{"formula": "corundum (Al2O3)", "case": "Mg_Al–Y_Al, charge 0, spin 1/2, about C1 symmetry, nucleus: Al with 6 O at 1.85 to 1.96 Å, 1.96 Å from the atom with the most spin", "xc": "DFT-HSE06", "remark": "the isotropic part lacks core polarization", "principal ²⁷Al hyperfine coupling of smallest magnitude [MHz]": -8.63, "²⁷Al principal hyperfine constant Aii (middle in magnitude) [MHz]": -14.5, "largest-magnitude principal value of the ²⁷Al hyperfine tensor [MHz]": -14.7}
{"formula": "AlN", "case": "Tc_Al, charge -1, spin 5/2, about C3v symmetry, nucleus: Al with 4 N at 1.84 to 1.90 Å, 3.15 Å from the atom with the most spin, mean of 3 alike", "xc": "DFT-HSE06", "remark": "the isotropic part lacks core polarization", "principal ²⁷Al hyperfine coupling of smallest magnitude [MHz]": 2.93, "²⁷Al principal hyperfine constant Aii (middle in magnitude) [MHz]": 3.50, "largest-magnitude principal value of the ²⁷Al hyperfine tensor [MHz]": 4.87}
{"formula": "ordered Hf0.5Zr0.5O2", "sg": "Pc", "case": "Al_Hf–Y_Hf, polar orthorhombic phase, Hf and Zr in alternate (001) planes, charge -1, spin 1/2, about C1 symmetry, nucleus: Al with 6 O at 1.90 to 2.01 Å, part of the defect, 1.9 Å from the atom with the most spin", "xc": "DFT-HSE06", "remark": "this charge is never the stable one; the isotropic part lacks core polarization", "principal ²⁷Al hyperfine coupling of smallest magnitude [MHz]": -28.3, "²⁷Al principal hyperfine constant Aii (middle in magnitude) [MHz]": -30.9, "largest-magnitude principal value of the ²⁷Al hyperfine tensor [MHz]": -31.3}